The reaction O-H* + GaMe3 → O-GaMe2* + CH4 (first ligand exchange) on Si(100)-(2×1) with one OH and one H per dimer, all OH on the same side of the dimer row (surface supercell of 1.18 nm²) was studied in transition-state theory on ωB97M-V//r2SCAN+rVV10 with a CCSD(T) cluster correction (remark: r2SCAN+rVV10 missed its lab check on barriers), where its decadic logarithm of the rate per available site in 1/s, from the gas phase over the barrier, at 1 Torr and 100 °C equals -1.4, its decadic logarithm of the rate per available site in 1/s, from the gas phase over the barrier, at 1 Torr and 200 °C equals -1.0, its decadic logarithm of the rate per available site in 1/s, from the gas phase over the barrier, at 1 Torr and 300 °C equals -0.8, its decadic logarithm of the rate per available site in 1/s, from the gas phase over the barrier, at 1 Torr and 400 °C equals -0.6, its log k (base 10, s⁻¹) referenced to the adsorbed state, T = 100 °C equals -0.4 and its log k (base 10, s⁻¹) referenced to the adsorbed state, T = 200 °C equals 2.5.

Within transition-state theory on rev-vdW-DF2//r2SCAN+rVV10, the etch step (*Ge)2(*GeH)GeH + HCl(g) → (*Ge)(*GeH)GeHCl + *GeH (HCl breaking the Ge-Ge back bond) on Ge(100)-(2×1), with one H on each dimer atom (1.28 nm² cell) (remark: r2SCAN+rVV10 missed its lab check on barriers; a lower path may exist) is found to have a log base 10 of the number of barrier crossings per second per open site from the gas at 25 °C and 1 Torr of -14.6, a log base 10 of the number of barrier crossings per second per open site from the gas at 250 °C and 1 Torr of -7.0, a log base 10 of the number of barrier crossings per second per open site from the gas at 600 °C and 1 Torr of -2.8, a decadic logarithm of the barrier-crossing rate constant in s⁻¹ from the adsorbed state at 25 °C of -8.4 and a decadic logarithm of the barrier-crossing rate constant in s⁻¹ from the adsorbed state at 250 °C of 0.4.

The etch step (*O)Si(CH3)3 + H2O(g) → *OH + Si(CH3)3(OH)(g) (H2O breaking the last Si-O back bond) on α-cristobalite SiO2(101) with 2.4 OSiMe3 and 2.4 OH per nm² (1.63 nm² cell) was studied in transition-state theory on ωB97M-V//r2SCAN+rVV10 with a CCSD(T) cluster correction (remark: r2SCAN+rVV10 missed its lab check on barriers; a higher saddle may lie on the way), where its log10 of the rate in s⁻¹ at which a free site reacts over the barrier with the gas at 1 Torr, 250 °C equals -10.4, its log10 of the rate in s⁻¹ at which a free site reacts over the barrier with the gas at 1 Torr, 600 °C equals -5.6, its common logarithm of the elementary-step rate constant in s⁻¹ at 25 °C, referenced to the adsorbed state equals -19.8, its common logarithm of the elementary-step rate constant in s⁻¹ at 250 °C, referenced to the adsorbed state equals -6.1 and its common logarithm of the elementary-step rate constant in s⁻¹ at 600 °C, referenced to the adsorbed state equals 1.1.

The reaction H(g) + Cl* → HCl(g) (abstraction by a radical) at a surface Si atom on Cl-covered Si₀.₇₅Ge₀.₂₅(001)-2×1, coherently strained to Si (−1.0% in-plane strain) (surface supercell of 2.36 nm²) was studied in transition-state theory on HSE06-D3(BJ)//r2SCAN+rVV10 with a CCSD(T) cluster correction (remark: r2SCAN+rVV10 missed its lab check on barriers; one random arrangement of the alloy), where its decadic logarithm of the rate per available site in 1/s, from the gas phase over the barrier, at 1 Torr and 400 °C equals 2.1, its decadic logarithm of the rate per available site in 1/s, from the gas phase over the barrier, at 1 Torr and 600 °C equals 3.1, its decadic logarithm of the rate per available site in 1/s, from the gas phase over the barrier, at 1 Torr and 800 °C equals 3.6 and its decadic logarithm of the rate per available site in 1/s, from the gas phase over the barrier, at 1 Torr and 1000 °C equals 4.1.

Within transition-state theory on HSE06-D3(BJ)//r2SCAN+rVV10 with a ωB97M-V cluster correction, the reaction SiCl2(g) + H* → SiHCl2* (insertion in a surface bond) at a surface C atom on H-covered 4H-SiC(000-1) (0.98 nm² cell) (remark: not checked against measurements) is found to have a decadic logarithm of the rate per available site in 1/s, from the gas phase over the barrier, at 1 Torr and 1100 °C of -4.0, a decadic logarithm of the rate per available site in 1/s, from the gas phase over the barrier, at 1 Torr and 1350 °C of -2.9, a decadic logarithm of the rate per available site in 1/s, from the gas phase over the barrier, at 1 Torr and 1600 °C of -2.1, a log k (base 10, s⁻¹) referenced to the adsorbed state, T = 1100 °C of 4.7 and a log k (base 10, s⁻¹) referenced to the adsorbed state, T = 1350 °C of 5.9.

The reaction H2(g) + Cl* → H* + HCl(g) (exchange with a surface group; the two bonds swap partners) at a surface Ge atom next to Ge on chlorine-covered silicon (001) 2×1 surface (surface supercell of 2.36 nm²) was studied in transition-state theory on RPBE//r2SCAN+rVV10 (remark: not checked against measurements), where its decadic logarithm of the rate per available site in 1/s, from the gas phase over the barrier, at 1 Torr and 400 °C equals -12.5, its decadic logarithm of the rate per available site in 1/s, from the gas phase over the barrier, at 1 Torr and 600 °C equals -8.7, its decadic logarithm of the rate per available site in 1/s, from the gas phase over the barrier, at 1 Torr and 800 °C equals -6.2 and its decadic logarithm of the rate per available site in 1/s, from the gas phase over the barrier, at 1 Torr and 1000 °C equals -4.6.

The reaction O-Ti(NMe2)3* + H2O → O-Ti(NMe2)2(OH)* + HNMe2 (co-reactant's ligand exchange; following O-H* + Ti(NMe2)4 → O-Ti(NMe2)3* + HNMe2; the grafted Ti is bonded to two O of the surface) on amorphous InGaZnO₄ with 6.9×10¹⁴ OH/cm² (surface supercell of 1.16 nm²) was studied in transition-state theory on RPBE//r2SCAN+rVV10 (remark: r2SCAN+rVV10 missed its lab check on barriers; a higher saddle may lie on the way; one patch of a glass that a learned potential made; the products lie above the transition state), where its decadic logarithm of the rate per available site in 1/s, from the gas phase over the barrier, at 1 Torr and 200 °C equals -3.6, its decadic logarithm of the rate per available site in 1/s, from the gas phase over the barrier, at 1 Torr and 300 °C equals -2.7, its decadic logarithm of the rate per available site in 1/s, from the gas phase over the barrier, at 1 Torr and 400 °C equals -2.1, its log k (base 10, s⁻¹) referenced to the adsorbed state, T = 100 °C equals 2.0, its log k (base 10, s⁻¹) referenced to the adsorbed state, T = 200 °C equals 4.1 and its log k (base 10, s⁻¹) referenced to the adsorbed state, T = 300 °C equals 5.5.

The reaction N-Hf(NH2)2(NEtMe)* + NH3 → N-Hf(NH2)3* + HNEtMe (co-reactant's ligand exchange; following N-H* + Hf(NEtMe)4 → N-Hf(NEtMe)3* + HNEtMe and then N-Hf(NEtMe)3* + NH3 → N-Hf(NH2)(NEtMe)2* + HNEtMe and then N-Hf(NH2)(NEtMe)2* + NH3 → N-Hf(NH2)2(NEtMe)* + HNEtMe; the grafted Hf is bonded to one NH and one NH2 of the surface) on β-Si₃N₄(0001) surface with 6.0 NH₂/nm² and 6.0 NH/nm² (surface supercell of 1.50 nm²) was studied in transition-state theory on HSE06-D3(BJ)//r2SCAN+rVV10 (remark: r2SCAN+rVV10 missed its lab check on barriers), where its decadic logarithm of the rate per available site in 1/s, from the gas phase over the barrier, at 1 Torr and 100 °C equals -0.3, its decadic logarithm of the rate per available site in 1/s, from the gas phase over the barrier, at 1 Torr and 200 °C equals 0.2, its decadic logarithm of the rate per available site in 1/s, from the gas phase over the barrier, at 1 Torr and 300 °C equals 0.6, its decadic logarithm of the rate per available site in 1/s, from the gas phase over the barrier, at 1 Torr and 400 °C equals 0.9, its log k (base 10, s⁻¹) referenced to the adsorbed state, T = 100 °C equals 3.0 and its log k (base 10, s⁻¹) referenced to the adsorbed state, T = 200 °C equals 5.0.

Within transition-state theory on RPBE//r2SCAN+rVV10, the reaction Si2H6(g) → SiH3* + SiH3* (dissociative adsorption; SiH3 goes to the P atom and SiH3 to the In atom) at the two atoms of one dimer (bare In and bare P) on mixed-dimer (2×4) reconstruction of clean InP(001) (surface supercell of 2.77 nm²) (remark: r2SCAN+rVV10 missed its lab check on barriers) is found to have a decadic logarithm of the rate per available site in 1/s, from the gas phase over the barrier, at 1 Torr and 400 °C of -7.2, a decadic logarithm of the rate per available site in 1/s, from the gas phase over the barrier, at 1 Torr and 550 °C of -5.5 and a decadic logarithm of the rate per available site in 1/s, from the gas phase over the barrier, at 1 Torr and 700 °C of -4.3.